Simulation summary

DFT-PBE gives trigonal GaAlNP (P3m1) (+1.5% shear strain between [11-20] and [1-100]) a mean distance to the closest neighbouring atom of 2.076 Å, a smallest first-neighbour distance of aluminum of 2.053 Å and a distance from aluminum to the furthest atom in its first coordination sphere of 2.079 Å. DFT-PBEsol predicts that tetragonal Ba2PbSnO6 (P4/mmm) has a ρ of 7.725 g/cm^3, a mean distance to the closest neighbouring atom of 2.254 Å, a unit cell dimension a of 4.213 Å, a unit-cell parameter c of 8.436 Å and a mean Pb-site bond distance (CN = 6) of 2.131 Å. LAK predicts that M'-lutetium tantalate (+3% biaxial strain in the (001) plane) has a computed direct band gap of 4.994 eV. WC predicts that trigonal MgCd5S3Se3 (P3m1) has a directional harmonic mean hole mass ⟨1/m_h*⟩⁻¹ of 0.261 m0. PET-OMat-S (machine-learned potential) predicts that tetragonal GeSb2S2Te2 (I-4m2) (remark: without LO-TO splitting) has a highest Γ-point phonon frequency of 230 1/cm. DFT-PBEsol predicts that rhombohedral LiHTa2O6 (R3) (remark: without LO-TO splitting) has a highest Γ-point phonon frequency of 1174 1/cm. optB88-vdW gives orthorhombic ScTaV2Re2 (Imm2) (+3.38% shear strain between [001] and [010]) a N(E) within ~0.2 eV of E_F of 0.490 states/eV per atom, a strain energy of 4.769 meV per atom and a tangential stress of 2.795 GPa. DFT-r2SCAN gives trigonal Al2GaP2As (P3m1) (remark: doubtful: it includes the strain energy of another functional's geometry) a formation energy of -0.64 eV/atom.